Computed values

| crystal | space group | method | result |
|---|---|---|---|
| PdGa | #221 | DFT (r2SCAN) | share of sunlight that a flat surface absorbs 31 %; plasmonic quality −ε1/ε2 at 633 nm 0.80; reflectance at 633 nm 62 %; transmittance of daylight through a film 10 nm thick 41 %; contrast of the reflectance between polarisations at 633 nm 0 points; mean ε2 of the transitions between bands from 800 to 2500 nm 18.4 |
| RbNaZnTe2 | #15 | hybrid DFT (HSE06) | calculated least direct gap 2.72 eV |
| Tl2ZnAlTe5 | #44 | r2SCAN+rVV10, from the optical spectrum | plasma energy of the free electrons 4.20 eV |
| Sb4O5 | #156 | an independent-particle absorption spectrum (r2SCAN, shifted to HSE06's gap) | birefringence at 589 nm 0.003; refractive index at 589 nm 2.29; calculated height of the onset of absorption above the band gap 0.20 eV |